DFT results

AsP (R-3m), sheet, 1 layer / r2SCAN+D3(BJ) (remark: doubtful) / E_vac − E_VBM: 5.88 eV
K3WS4 (I-43m), (001) surface, 11.4 Å film / r2SCAN+SOC (remark: doubtful) / electronic density of states near the Fermi level (within about 0.2 eV): 0.767 states/eV per atom
CN4Y5 (R-3m, rhombohedral) / HISS / electronic density of states near the Fermi level (within about 0.2 eV): 0.158 states/eV per atom
(11-20) Cl6GeKV surface (P312, trigonal), film thickness 13.0 Å / LDA / maximum spin magnetic moment on a single atom: 1.845 Bohr magnetons
(010) S2Sc6Se3Si surface (C2/m, monoclinic), film thickness 16.8 Å / HSE06 / WF: 2.72 eV
CoFe3Mn, (010) surface slab, roughly 8 angstroms thick, using the ordered phase's crystallographic axes, outermost manganese atoms replaced by platinum / PBEsol / WF: 5.06 eV
(110) Ag4ScTi surface (P4/mmm, tetragonal), film thickness 9.7 Å / HSE12 / electronic density of states near the Fermi level (within about 0.2 eV): 0.312 states/eV per atom / spin polarisation in the vicinity of the Fermi level: -32.76 % / maximum spin magnetic moment on a single atom: 1.628 Bohr magnetons
Al2Cs2O9P2 (P-1, triclinic), neutral P vacancy defect, simulation box of 45 atoms / MS0 / calculated max. energy gap near EF: 3.015 eV / calculated HOMO-LUMO gap: 1.644 eV
Cs3H5Mg (I4/mcm, tetragonal), Sb-on-Mg substitution, 1 in every 4 substituted / r2SCAN (remark: doubtful: it includes the strain energy of another functional's geometry) / substitution energy: 2.62 eV
(110) Co2Sc5 surface (C2/c, monoclinic), film thickness 10.8 Å / PET-OMat-S (machine-learned potential) / surface formation energy: 1.21 J m-2
AuCuSe3Te (P2_1/m, monoclinic), Nb-on-Te substitution, 1 in every 4 substituted / PBEsol / substitution energy: 1.81 eV
BiGaZn (F-43m, cubic), neutral Zn antisite on the Bi site, relative to the pure elements, supercell of 24 atoms / r2SCAN+SOC (remark: doubtful: it includes the strain energy of another functional's geometry) / defect formation enthalpy ΔHf: 0.08 eV
Lu4S4Te3 (C2/m, monoclinic) / PBEsol / median of the optical transition energies: 3.988 eV
Pd6Sb2Sn (P-62m, hexagonal) / PET-OMat-S (machine-learned potential) (remark: without LO-TO splitting) / top zone-centre optical mode: 193 cm-1
NbSb4V (Cm, monoclinic) / r2SCAN+SOC / electronic density of states near the Fermi level (within about 0.4 eV): 0.307 states/eV per atom
Ag5Cu (Amm2, orthorhombic) / PET-MAD-S 1.6 (machine-learned potential) / bulk modulus B0: 92 GPa
rhombohedral AlBiO3 / LDA (remark: doubtful: it includes the strain energy of another functional's geometry) / E_f: -2.29 eV/atom
Ag2SiSe3 (Cmc21), (100) surface, 12.0 Å film / HSE06 / E_vac − E_VBM: 6.00 eV
Ag4BiIn (F-43m, cubic), neutral Ag antisite on the In site, simulation box of 24 atoms / N12-SX / calculated HOMO-LUMO gap: 0.000 eV
(010) GeIrSr2 surface (Amm2, orthorhombic), film thickness 11.8 Å / PBEsol / electronic density of states near the Fermi level (within about 0.2 eV): 0.689 states/eV per atom
L12 Cu3Pd, Mo-on-Pd substitution, doped with 12.5% molybdenum / r2SCAN / lattice constant a: 3.676 Å / average distance from the dopant site to its 12 nearest neighbors: 2.595 Å / relative change in volume per atom: 0.368 %
BaBiO3 (barium bismuth oxide) (R3, rhombohedral), Sn-on-Bi substitution (site 2 of 2), 1 in every 8 substituted / WC (remark: doubtful: it includes the strain energy of another functional's geometry) / substitution energy: -1.32 eV
Mo4Pd3Pt5 (C2, monoclinic) / PBEsol / electronic density of states near the Fermi level (within about 0.4 eV): 0.619 states/eV per atom / formation energy referenced to the Immm phases of MoPt2 and MoPd2: -14.89 meV per atom
NbRuRhAl (P4mm), (110) surface, 8.5 Å film / rVV10 / WF: 4.58 eV